Calculated properties

Calculations on Ag4Si2SeSTe4 (Cm) with DFT-PBEsol (remark: doubtful: the gap is so narrow that the bands may be inverted) yield a hole mass (harmonic mean over directions) of 0.517 m_e.

Calculations on Sr2SbSnP (P21/m) with DFT-r2SCAN (remark: doubtful) yield a hole mass (harmonic mean over directions) of 2.028 m_e.

With DFT-r2SCAN, we obtain for Ga2Al5N7 (C2/m) (remark: doubtful) a hole mass (harmonic mean over directions) of 0.766 m_e.

With DFT-r2SCAN, we obtain for Al4Ga6AsN3P6 (C2) a hole mass (harmonic mean over directions) of 0.316 m_e and an energy of mixing from Ga3Al2N2P3 and Ga3Al2As2P3 in the I-4m2 structure of 5.327 meV/atom.

With r2SCAN+D3(BJ), we obtain for Ca6S2OCl6 (P-31m) a hole mass (harmonic mean over directions) of 1.253 m_e and an energy of mixing from Ca2SCl2 and Ca2OCl2 in the P-3m1 structure of 34.80 meV/atom.

Calculations on Ga3AlBAs5 (Cm) with mBEEF yield a hole mass (harmonic mean over directions) of 0.169 m_e.

Calculations on SnMg2Cs4Si (Amm2) with vdW-DF (remark: doubtful: the gap is so narrow that the bands may be inverted) yield a hole mass (harmonic mean over directions) of 0.861 m_e.

With r2SCAN+rVV10, we obtain for a sheet of Te2As2S (R-3m) (1 layer) a hole mass (harmonic mean over directions) of 0.359 m_e.

Calculations on Cd5S2SeTe2 (Cm) with DFT (LDA) (remark: doubtful: the gap is so narrow that the bands may be inverted) yield a hole mass (harmonic mean over directions) of 0.083 m_e.

With DFT-HSE06, we obtain for an ultrathin sheet of In2Si2TeS5 a hole mass (harmonic mean over directions) of 0.557 m_e.

Calculations on Ga2AlTe3 (C2/m) with r2SCAN+D3(BJ) yield a hole mass (harmonic mean over directions) of 0.579 m_e.

Calculations on As2OS2 (P1) with OFR2 yield a hole mass (harmonic mean over directions) of 0.718 m_e.

Calculations on Hg2SiGeS2 (Pc) with MS-B86bl (remark: doubtful: the gap is so narrow that the bands may be inverted) yield a hole mass (harmonic mean over directions) of 0.476 m_e.

With optB88-vdW, we obtain for Pd4SrBa3Te4 (C2) (remark: doubtful) a hole mass (harmonic mean over directions) of 0.445 m_e.

With rev-vdW-DF2, we obtain for SbPS3 (Pmn21) (remark: doubtful) a hole mass (harmonic mean over directions) of 1.283 m_e.

Calculations on Sb4S2SeTe3 (Cm) with rVV10 yield a hole mass (harmonic mean over directions) of 0.191 m_e.

With DFT-r2SCAN, we obtain for ZnBeSiGeAs4 (I-4) a hole mass (harmonic mean over directions) of 0.187 m_e, a shear modulus (Hill average) of 52.84 GPa, a Young's modulus (Hill average) of 129.3 GPa, an elastic constant C11 of 127.9 GPa, an elastic constant C12 of 52.28 GPa and an elastic constant C13 of 52.70 GPa.

With DFT-HSE06, we obtain for Au3AgCs6I2 (C2) a hole mass (harmonic mean over directions) of 2.343 m_e and an energy of mixing from Cs3Au2I and Cs3Ag2I in the C2/c structure of 0.776 meV/atom.

Calculations on SrCa3Ge2S8 (C2) with DFT-r2SCAN yield a hole mass (harmonic mean over directions) of 0.891 m_e and an energy of mixing from Ca2GeS4 and Sr2GeS4 in the Fddd structure of 2.521 meV/atom.

With DFT-r2SCAN, we obtain for AlTlPo2 (I4/mcm) a hole mass (harmonic mean over directions) of 0.499 m_e.

Calculations on ZnCa2NSb (P21/m) with HSEsol yield a hole mass (harmonic mean over directions) of 0.209 m_e.

With DFT-PBEsol, we obtain for Ba4N2ClI (C2/m) (remark: doubtful: it relaxed to a cell whose proportions differ from the given one's by over 8%) a hole mass (harmonic mean over directions) of 1.444 m_e.

Calculations on Pb2CaTe3 (P-3m1) with SOGGA yield a hole mass (harmonic mean over directions) of 0.175 m_e.

With r2SCAN+D4, we obtain for GaZn2AgS4 (I-42m) a hole mass (harmonic mean over directions) of 0.587 m_e.